When an inhibitor layer of ethanol (bound by EtOH → C2H5O* + H*, opening a bond of the surface) on amorphous Si₃N₄ with 4.3 NH₂ and 4.3 NH per 100 Å² of surface (A = 1.16 nm² per cell) is calculated with ωB97M-V//r2SCAN+rVV10 (remark: r2SCAN+rVV10 missed its lab check on layers' densities and losses; one more molecule would fit; one patch of a glass that a learned potential made; sensitive to the site; the slab has a lower form; this layer may not form), the reaction energy per added molecule from 0.9 to 1.7 per nm² is -1.42 eV and the reaction energy per added molecule from 1.7 to 2.6 per nm² is -0.95 eV. We ran BEEF-vdW on rev-vdW-DF2 geometries on an ordered monolayer of the amine C10H6F17N (R-NH2 → RNH2*, R = 1H,1H,2H,2H-perfluorodecyl) on unmodified HfO₂(001) in the monoclinic phase (remark: not checked against measurements; a small difference, which magnifies errors; at one density or more, includes a rearrangement of the surface) and found that its ΔE per added molecule (1.90 → 2.53 molecules/nm², ΔE < 0 favorable) is -2.7 eV and its ΔE per added molecule (2.53 → 3.79 molecules/nm², ΔE < 0 favorable) is -1.7 eV. When an inhibitor layer of pentanenitrile (bound by BuCN + H* → C5H10N*) on a-Al₂O₃ with a surface OH coverage of 7.2 per nm² (A = 1.11 nm² per cell) is calculated with rev-vdW-DF2//r2SCAN+rVV10 (remark: r2SCAN+rVV10 missed its lab check on layers' densities and losses; one patch of a glass that a learned potential made; sensitive to the site; the slab has a lower form; this layer may not form), the reaction energy per added molecule from 0 to 0.9 per nm² is -1.03 eV, the reaction energy per added molecule from 0.9 to 1.8 per nm² is -1.25 eV, the reaction energy per added molecule from 1.8 to 2.7 per nm² is -0.84 eV, the reaction energy per added molecule from 2.7 to 3.6 per nm² is -1.34 eV, the reaction energy per added molecule from 3.6 to 4.5 per nm² is -0.69 eV and the reaction energy per added molecule from 4.5 to 5.4 per nm² is -0.10 eV. When an ordered monolayer of the thiol C6H6S (R-SH → RS* + ½ H2, R = phenyl) on pristine (110) facet of Mo is calculated with optB88-vdW on rev-vdW-DF2 geometries (remark: not checked against measurements; a small difference, which magnifies errors), the ΔE per added molecule (3.58 → 4.09 molecules/nm², ΔE < 0 favorable) is -2.2 eV and the ΔE per added molecule (4.09 → 4.77 molecules/nm², ΔE < 0 favorable) is -3.2 eV. When an inhibitor layer of butanethiol (bound by BuSH + OH* → C4H9S* + H2O) on a-SiO₂ with a surface OH coverage of 4.1 per nm² (A = 1.45 nm² per cell) is calculated with r2SCAN+rVV10 (remark: this method missed its lab check on layers' densities and losses; one patch of a glass that a learned potential made; the full layer is unfavourable at 200 °C and 100 Pa; the slab has a lower form; this layer may not form), the reaction energy per added molecule from 2.8 to 3.4 per nm² is 0.73 eV and the reaction energy per added molecule from 3.4 to 4.1 per nm² is 1.15 eV. We ran optB88-vdW//r2SCAN+rVV10 on an inhibitor layer of CF3COOH (bound by CF3COOH → C2O2F3* + ½ H2) on clean (0001) surface of ruthenium (A = 1.57 nm² per cell) (remark: r2SCAN+rVV10 missed its lab check on layers' densities and losses) and found that its reaction energy per added molecule from 0 to 0.6 per nm² is -1.47 eV, its reaction energy per added molecule from 0.6 to 1.3 per nm² is -1.60 eV, its reaction energy per added molecule from 1.3 to 1.9 per nm² is -1.76 eV, its reaction energy per added molecule from 1.9 to 2.5 per nm² is -1.68 eV, its reaction energy per added molecule from 2.5 to 3.8 per nm² is -1.73 eV and its reaction energy per added molecule from 3.8 to 4.4 per nm² is -1.76 eV. When an inhibitor layer of phenylphosphonic acid (bound by PhPO3H2 → PC6H6O3* + ½ H2) on clean (110) surface of tungsten (A = 1.48 nm² per cell) is calculated with RPBE//r2SCAN+rVV10 (remark: r2SCAN+rVV10 missed its lab check on layers' densities and losses), the reaction energy per added molecule from 0 to 0.7 per nm² is -2.50 eV, the reaction energy per added molecule from 0.7 to 1.3 per nm² is -2.40 eV, the reaction energy per added molecule from 1.3 to 2 per nm² is -1.48 eV and the reaction energy per added molecule from 2 to 2.7 per nm² is 0.65 eV. When an inhibitor layer of 3-hexyne (bound by hexyne → C6H9* + ½ H2) on bare Cu(111) (1.48 nm² cell) is calculated with optB88-vdW//r2SCAN+rVV10 (remark: r2SCAN+rVV10 missed its lab check on layers' densities and losses), the reaction energy per added molecule from 0 to 0.7 per nm² is -0.49 eV, the reaction energy per added molecule from 0.7 to 1.3 per nm² is -0.38 eV, the reaction energy per added molecule from 1.3 to 2 per nm² is -0.48 eV, the reaction energy per added molecule from 2 to 2.7 per nm² is -0.16 eV and the reaction energy per added molecule from 2.7 to 3.4 per nm² is 0.19 eV. We ran rev-vdW-DF2 on an ordered monolayer of the sulfonic acid C6H6O3S (R-SO3H → RSO3* + H*, R = phenyl, H* on a surface anion) on clean (101) facet of anatase-phase TiO₂ (remark: not checked against measurements; a small difference, which magnifies errors) and found that its ΔE per added molecule (2.58 → 3.45 molecules/nm², ΔE < 0 favorable) is -1.8 eV and its ΔE per added molecule (3.45 → 5.17 molecules/nm², ΔE < 0 favorable) is -0.4 eV. We ran r2SCAN+rVV10 on rev-vdW-DF2 geometries on an ordered monolayer of the phosphonic acid C12H24F3O3P (R-PO(OH)2 → RPO3H* + H*, R = 12,12,12-trifluorododecyl, H* on a surface anion) on unmodified WO₃(001) in the monoclinic phase (remark: not checked against measurements; a small difference, which magnifies errors; at one density or more, protons moved, so the layer isn't quite the equation's product) and found that its ΔE per added molecule (1.84 → 3.69 molecules/nm², ΔE < 0 favorable) is -3.1 eV. When an inhibitor layer of butanal (bound by butanal → C4H8O*) on Cu2O(100) with 5.6 bridging OH per nm² (a model of copper's native oxide) (1.43 nm² cell) is calculated with HSE06-D3(BJ)//r2SCAN+rVV10 (remark: r2SCAN+rVV10 missed its lab check on layers' densities and losses; sensitive to the site; this layer may not form), the reaction energy per added molecule from 4.2 to 4.9 per nm² is -0.17 eV and the reaction energy per added molecule from 4.9 to 5.6 per nm² is 0.23 eV. We ran RPBE//r2SCAN+rVV10 on an inhibitor layer of hexanethiol (bound by HexSH → C6H13S* + ½ H2) on clean TiN(100) surface (A = 1.78 nm² per cell) (remark: r2SCAN+rVV10 missed its lab check on layers' densities and losses) and found that its reaction energy per added molecule from 3.9 to 4.5 per nm² is 0.60 eV, its reaction energy per added molecule from 4.5 to 5 per nm² is 0.06 eV and its reaction energy per added molecule from 5 to 5.6 per nm² is 1.52 eV.